Simulation summary

When an In atom (bonded to 4 O; 2.13 Å from the defect) at an O vacancy holding one H (charge +1; as H on metal; the missing O was bonded to 2 In and 1 Ga; nearest metals Ga at 1.7 Å, In at 2.1 Å, Zn at 3.3 Å, In at 3.4 Å and In at 3.6 Å) in amorphous InGaZnO4 of low density (4.75 g/cm³) is calculated with LAK on r2SCAN geometries (remark: such values missed their lab check, which had only other elements; a learned potential made the glass; includes a lasting rearrangement of the glass; the sign means little, as η is near 1), the nuclear quadrupole interaction constant C_Q(¹¹⁵In) is -376 MHz.

We ran r2SCAN ΔSCF on W incorporated on the Sn sublattice in rutile SnO$_2$ in P4$_2$/mnm (charge +2, atom: O with 1 W at 1.93 Å and 2 Sn at 2.17 to 2.18 Å, 1.9 Å from the defect) (remark: such values missed their lab check) and found that its O 1s BE shift vs. pristine crystal is 1.16 eV, its initial-state term of ΔE$_B$(O 1s) (defective minus perfect crystal) is 1.52 eV and its final-state relaxation contribution to the O 1s BE shift from the perfect-lattice value is -0.36 eV.

We ran r2SCAN + T-matrix and Boltzmann transport on Be incorporated on the Si sublattice in zinc-blende Ge$_{0.5}$Si$_{0.5}$ (ordered model, charge -2, no free-carrier scattering, 1e20 defects/cm³) (remark: this method missed its lab check on dopants that give free carriers; the change in the bonds probably reaches beyond the atoms calculated; the real, disordered material conducts heat much less well) and found that its mean defect-induced phonon scattering rate at 0.5 THz is 0.0042 ns⁻¹, its mean defect-induced phonon scattering rate at 1 THz is 0.067 ns⁻¹, its mean defect-induced phonon scattering rate at 1.5 THz is 0.37 ns⁻¹, its mean defect-induced phonon scattering rate at 2 THz is 1.5 ns⁻¹, its mean defect-induced phonon scattering rate at 3 THz is 15 ns⁻¹ and its mean defect-induced phonon scattering rate at 4 THz is 14 ns⁻¹.

We ran B2GP-PLYP-D3(BJ)//ωB97X-D3(BJ) on the gas-phase dissociative ionization e⁻ + Y(SiH3)Cl2 → Y(SiH3)Cl + Cl⁺ + 2 e⁻ (remark: not checked against measurements) and found that its thermodynamic energy threshold E$_{thr}$ at 0 K is 18.19 eV.

When the aqueous reaction Si(NH2)3(N(SiH3)2) + H2O2 → Si(NH2)3(OOH) + SiH3(NHSiH3) (undissociated molecules at 1 mol/L in pure water, no explicit solvent) is calculated with PBE0-D3(BJ)/SMD//B3LYP-D4 (remark: checked against only a few measurements), the Gibbs free energy change for the reaction at 25 °C is -21.2 kJ mol⁻¹.

We ran r2SCAN on HSE06 geometries on C on O's site next to F on O's site in beta-Ga2O3 in C2/m (charge 0, spin 1/2, on the O site with 3 Ga at a mean 1.91 Å and the O site with 3 Ga at a mean 1.87 Å, about C1 symmetry, nucleus: O with 3 Ga at 1.87 to 1.93 Å, 3.04 Å from the atom with the most spin) (remark: this charge is never the stable one) and found that its C$_Q$(¹⁷O) is 4.84 MHz and its Voronoi spin population of the atom is 0.012 electrons.

We ran r2SCAN on r2SCAN+rVV10 geometries on the reaction Ta-O + H2O → Ta-OH + H-O of one molecule with one Ta-O bond in amorphous-phase Ta$_2$O$_5$ (at one 2.05 Å bond picked as typical, with the attacked Ta bonded to 6 O, and the leaving O to 3 Ta at angles of 108° and 124° to the bond) (remark: the same calculation in r2SCAN+rVV10 missed its lab check on reaction energies; a learned potential made the glass; other bonds change too; the search is unsure in glasses with a metal; the attacked bond doesn't fully break) and found that its energy of reaction from the separated gas molecule and glass, negative when energetically favored is 0.17 eV.

When the Zn vacancy neighboring F incorporated on the O sublattice in ZnO (charge +1, spin 1, about Cs symmetry, nucleus: Zn with 4 O at 1.94 to 2.01 Å, 2.01 Å from the atom with the most spin, mean of 2 alike, the lower in isotropic coupling's size of 2 such) is calculated with hybrid DFT (HSE06) (remark: the isotropic part lacks core polarization), the a$_{iso}$(⁶⁷Zn) is -9.43 MHz and the b(⁶⁷Zn) (hyperfine convention A∥ = a + 2b) is 1.15 MHz.

We ran r2SCAN-D4//ωB97X-D3(BJ) on the gas-phase dissociative ionization e⁻ + FeCpCl(CO)2 → FeCl(CO)2⁺ + Cp + 2 e⁻ (remark: not checked against measurements) and found that its thermodynamic energy threshold E$_{thr}$ at 0 K is 11.33 eV.

We ran ωB97M-V//r2SCAN+rVV10 on dicarbonyl(methylcyclopentadienyl)(nitrosyl)molybdenum adsorbed on (3 NH$_2$ + 1 NH$_3$) per 4 top Al atoms on AlN(0001) (1.00 nm² cell) (remark: not checked against measurements; the polar slab has an unscreened field) and found that its E$_{ads}$ of the molecule (negative = bound) is -0.76 eV.

We ran rev-vdW-DF2//r2SCAN+rVV10 on MoCl5 adsorbed on a full inhibitor layer of butyltrihydroxysilane (bound by Si(nBu)(OH)3 → SiC4H11O3* + ½ H2; 5.4 per nm²) on bare (110) face of tungsten (1.48 nm² cell) (remark: not checked against measurements; the adsorbed precursor is ionized, so this holds only at about one per cell) and found that its E$_{ads}$ of the molecule (negative = bound) is -1.58 eV.

We ran r2SCAN with spin–orbit coupling + Boltzmann transport with a constant mean free path on WGe2 in Pnma (r2SCAN structure, axes b < a < c) (remark: not checked against measurements) and found that its transverse ordinary magnetoresistance Δρ/ρ$_0$ (three-axis mean, B × mean free path = 100 T·nm) is 2.1 %, its transverse ordinary magnetoresistance Δρ/ρ$_0$ (three-axis mean, B × mean free path = 1000 T·nm) is 77 %, its relative resistivity change from orbital motion in a longitudinal magnetic field, averaged over three axes at Bℓ = 100 T nm is 0.55 % and its relative resistivity change from orbital motion in a longitudinal magnetic field, averaged over three axes at Bℓ = 1000 T nm is 11 %.